[DD-r2SCAN] m-HfO2, Cu interstitial, N↑ − N↓ equivalent to 0 μB at q = +1 and 1 μB at q = 0 (remark: one charge is never the lowest (negative U); from an extrapolated curve; such values missed their lab check): reorganization energy in charge state 0, from the optimized geometry of charge state +1 = 1.08 eV, SHR in charge state 0, from the geometry of charge state +1 = 31